Compound; Symmetry; Functional; Electron effective mass m* [m0]
Cu2 Ni1 O4 Si1; #10; DFT (PBEsol); 1.71